Calculated properties

Formula  Case  Functional  Remark  Result
non-crystalline Ga-Zn oxide of metal composition Ga:Zn = 1:1  O atom (bonded to 2 Ga and 1 Zn; 3.00 Å from the defect) at an O vacancy (charge 0; the missing O was bonded to 2 Ga and 1 Zn; nearest metals Ga at 1.6 Å, Zn at 1.7 Å, Ga at 2.8 Å, Zn at 3.0 Å and Ga at 3.2 Å)  LAK on r2SCAN geometries  such values missed their lab check; a learned potential made the glass  quadrupole coupling C_Q of ¹⁷O 4.88 MHz
hydroxylated α-Al2O3(0001), with 15.3 bridging OH per nm²  surface Al atom (bonded to 6 O, and to Al of the adsorbate; 3.1 Å below the adsorbate-free surface's top heavy atom) beside the adsorbed product of the step O-H* + (O)2AlEt* → (O)3Al* + C2H6 (earlier: AlEt3 monomer binds at O-H and loses Et as C2H6, then the grafted group loses Et as C2H6 to another O-H), coverage 0.73 per nm²  PBEsol ΔSCF on r2SCAN+rVV10 geometries  its lab check passed, but had no case like this; its calibration, in a metal, may not carry over; the product may have lower forms  core-level Al 2p3/2 binding energy (from the vacuum level of the adsorbate-free surface, calibrated to one measured line) 77.38 eV
added Ge atom in a-Cu50Zr50  geometry-optimized from the largest cavities, site average  RPBE on r2SCAN geometries  the same calculation in r2SCAN missed its lab check; a learned potential made the glass; other atoms move most in some hops; single hops understate the barrier to diffusion  barrier of the easiest single hop 0.70 eV
hexagonal GeO2  phosphorus incorporated on the germanium sublattice paired with a missing oxygen atom, net charge -1 e  r²SCAN  the vacancy's electrons may be shared out unevenly  Bader charge of O (one atom 4.1 Å from the defect's centre) -1.25 e; Bader charge of O (one atom 4.3 Å from the defect's centre) -1.26 e; Bader charge of O (mean over 2 atoms 4.5 Å from the defect's centre) -1.27 e; Bader charge of O (one atom 4.6 Å from the defect's centre) -1.25 e; Bader charge of Ge (mean over 2 atoms 5.3 Å from the defect's centre) 2.48 e
a bilayer of SnSSe (S-Sn-Se from the bottom) in AbC AcB stacking  sites lettered from the bottom, anions in capitals  rev-vdW-DF2  not checked against measurements  theoretical band gap 0.57 eV
initially clean Si(100)-p(2×2) (asymmetric dimers) with 1.7 HF/nm² added  recoil ejection of SiF from the surface, T = 0 K, supercell area 1.18 nm², one trajectory following a 8.453 eV outward normal recoil of the whole SiF species, with its Si atom 1.50 Å deeper than the topmost atom and 3 Si–Si bonds to the surface  r2SCAN molecular dynamics  -  rise of the SiF (at 101.8 fs) 3.53 Å; rise of the SiF (at 127.3 fs) 4.01 Å; rise of the SiF (at 157.3 fs) 4.51 Å
amorphous In-Zn oxide (In:Zn = 2:1)  O atom (bonded to 3 In; 3.75 Å from the defect) at two interstitial H from a split H2 (charge 0; as one H on metal and a hydroxyl; the metals nearest to either H are Zn at 1.6 Å, Zn at 1.7 Å, In at 2.6 Å, Zn at 2.6 Å and In at 2.6 Å)  HSE06 on r2SCAN geometries  such values missed their lab check; a learned potential made the glass  quadrupole coupling C_Q of ¹⁷O 2.62 MHz
α-quartz SiO2(10-10) with 7.6 vicinal silanols per nm², after adsorbing 6.1 HCl per nm²  removal of one surface atom as H2O(g), A = 1.31 nm² per surface cell  r2SCAN+rVV10  not checked against measurements; an upper bound  removal energy (at the easiest site found, with any ligands taken from the surface) 0.99 eV
adsorbate-free monoclinic HfO2(-111) surface  ordered monolayer of the carboxylic acid C8H8O2 (R-COOH → RCOO* + H*, R = benzyl, H* on a surface anion)  optB88-vdW on rev-vdW-DF2 geometries  not checked against measurements; a small difference, which magnifies errors  reaction energy per added molecule (on going from 2.29 to 4.58 per nm², negative if favourable) -1.8 eV
β-Si3N4 (10-10) facet functionalized with NH2 at 4.5/nm² and NH at 4.5/nm²  C atom (bonded to 3 H and C; one of 2 alike) of intact adsorbed ZnEt2, adsorption density 0.76 nm⁻²  HSE06 ΔSCF on r2SCAN+rVV10 geometries  not checked against measurements  core-level C 1s binding-energy shift (relative to C bonded to 3 H and C in gaseous ZnEt2) -1.75 eV
4H-SiC  boron incorporated on the carbon sublattice paired with beryllium incorporated on the silicon sublattice, 4H polytype, charge -2, spin 1/2, on the hexagonal site of Si and the quasi-cubic site of C, about Cs symmetry, nucleus: C with 3 Si at 1.84 Å and 1 Be at 1.85 Å, 3.13 Å from the atom with the most spin  HSE  -  isotropic ¹³C hyperfine coupling a 12.3 MHz; axial ¹³C hyperfine coupling b (A∥ = a + 2b) 2.87 MHz; net spin on the atom (in its Voronoi cell) 0.026 electrons; net s spin on the atom (in its PAW sphere) 0.002 electrons; net p spin on the atom (in its PAW sphere) 0.013 electrons
unsupported 8-cation-layer (011) slab cleaved from ferroelectric o-ZrO2 (Pca21)  polar axis ∥ c, 3 O removed and 3 NH put in instead at each surface of a 38 Å² cell  LDA on r2SCAN+rVV10 geometries  not checked against measurements; sensitive to the arrangement of H  vacuum level at the polarization's positive face minus that at its negative face -0.40 eV
TaCl4 adsorbate on Al-terminated Al3Ta(110) bearing 4.3 I atoms nm⁻²  lateral cell area: 1.4 nm²  optB88-vdW//rev-vdW-DF2  the same calculation in rev-vdW-DF2 missed its lab check on clean surfaces; the layer rearranges into a higher form than its reference, and a lower one may exist; an adsorbed state may be short-lived; the program warned about an electronic state  change in adsorption energy from the clean surface (positive if weaker) 1.81 eV
unbroken Al-O bond near the interface between amorphous Al2O3 and SnO(001)  0.4 Å into the amorphous Al2O3 from interface 1, total charge 0, reaction: Al-O + H2O → Al-OH + H-O  RPBE  one path at one site in one model; may include a change elsewhere in the stack; not checked against measurements  energy of the initial state relative to the neutral site alone and H2O in the gas 1.73 eV; energy of the transition state relative to the neutral site alone and H2O in the gas 2.06 eV; energy of the final state relative to the neutral site alone and H2O in the gas 1.71 eV
single Pt adatom at an A step (with a square microfacet) of Ti(0001)  -  transition-state theory on r2SCAN+rVV10 with PBEsol's prefactor  this method missed its lab check on barriers; the search for paths was incomplete  rate per path of hopping along the step's foot (25 °C) 12000 s⁻¹; rate per path of hopping along the step's foot (100 °C) 540000 s⁻¹; rate per path of hopping along the step's foot (250 °C) 4.2e+07 s⁻¹; rate per path of hopping along the step's foot (400 °C) 4.7e+08 s⁻¹
Al(CH3)2Cl adsorbed on Al/Ni-terminated NiAl(110) precovered with 3.0 (EtCp) per nm²  1.64 nm² cell  r2SCAN+rVV10//rev-vdW-DF2  the same calculation in rev-vdW-DF2 missed its lab check on clean surfaces; it may split as it lands; the clean surface's cell may differ in width; it binds differently on the clean surface  change in adsorption energy from the clean surface (positive if weaker) 0.03 eV
InP  antimony incorporated on the indium sublattice, most favourable atomic arrangement for each defect charge  DD-r2SCAN  -  isotropic principal value of the elastic dipole (positive if it expands the crystal) (charge +2, Fermi level at the valence band top) 2.6 eV
otherwise clean Ge(001)-(2×1) surface  reaction GeCl3* → GeCl2* + Cl* (decomposition of an adsorbed fragment; the group's Cl moves to a surface Ge atom that is two bonds from its site, and its Ge atom bonds to a surface Ge atom that is bonded to its site) at neighbouring atoms of two dimers in one row (Ge-GeCl3 and Ge-Cl), lateral cell area of 2.56 nm²  r2SCAN+rVV10  other bonds change too; the surface rearranged as it relaxed  zero-point correction to the activation barrier (from the start of the path) -0.02 eV; zero-point correction to the reaction energy 0.01 eV
added Rh atom in a-La2Si2O7  total charge +1, sample mean over the set of cells  DD-PBE0 on r2SCAN geometries  not checked against measurements; a learned potential made the glass  barrier to migrate 10 Å from its lowest site 2.32 eV
the gas-phase protolysis NbI5 + CH3CH(CH3)OH → Nb(CH3CH(CH3)O)I4 + HI  -  ωB97X-D3(BJ)  -  reaction entropy at 298 K and 1 bar -26.0 J/(mol K); zero-point contribution to the reaction enthalpy -11.6 kJ/mol
hydroxylated rutile SnO2(110) with 4.7 terminal OH and 4.7 bridging OH per nm²  reaction O-SnMe3* + H2O → O-SnMe2(OH)* + CH4 (co-reactant's ligand exchange; following O-H* + SnMe4 → O-SnMe3* + CH4; the grafted Sn is bonded to one O of the surface), lateral cell area of 1.29 nm²  ωB97M-V//r2SCAN+rVV10  not checked against measurements; other bonds change too; sensitive to the slab's thickness  reaction energy (from the separated reactants to the separated products) -0.88 eV; reaction energy (from the separated reactants to the adsorbed products, before desorption) -1.09 eV; desorption energy of the gaseous product 0.22 eV
W substituting for Co at the coincidence interface of Si-terminated CoSi2(111) with Ru(0001)  one solute atom per 0.86 nm², matched at 7:13 surface cells, rotated by 5.2°, Ru strained by 2% and 2%  r²SCAN  not checked against measurements; an idealized interface, with no sites tried inside the Ru  segregation energy from its most stable form, off the lattice sites beside an empty Co site, in bulk CoSi2 (negative if bound) (most stable site) -1.93 eV
Al(CH3)3_ads + CuI_ads → Al(CH3)3I_ads + Cu_ads on mixed Al/Cu-terminated θ-CuAl2(101)  -  harmonic transition-state theory on optB88-vdW//rev-vdW-DF2  the same calculation in rev-vdW-DF2 missed its lab check on barriers; the surface itself rearranges; no saddle was found on the path; further bonds break past the saddle  log10 of the forward rate constant in s⁻¹ (200 °C, per site at unit coverages) 10.9; log10 of the forward rate constant in s⁻¹ (300 °C, per site at unit coverages) 11.5; log10 of the forward rate constant in s⁻¹ (400 °C, per site at unit coverages) 11.8; log10 of the backward rate constant in s⁻¹ (300 °C, per site at unit coverages) 13.1
a-In2O3  In atom (bonded to 6 O; to 5 O without the defect; 2.83 Å from the defect) at interstitial H (charge -1; as a hydroxyl; nearest metals In at 2.5 Å, In at 2.6 Å, In at 2.8 Å, In at 2.8 Å and In at 3.0 Å)  r²SCAN  such values missed their lab check, which had only other elements; a learned potential made the glass; it may ionize in a larger cell; metals trap two of the electrons, and in HSE06 such forms are almost never as stable as charge +1; includes a lasting rearrangement of the glass  quadrupole coupling C_Q of ¹¹⁵In 309 MHz; field-gradient asymmetry η 0.50